Pd6CuZn2 in Fmmm by PET-OMAD-S (machine-learned potential) => bulk modulus B$_0$ 173 GPa